r2SCAN+rVV10 predicts that Pd3SnO5 [Cmmm] (no spin) has a mean atomic volume of 12 A^3/atom.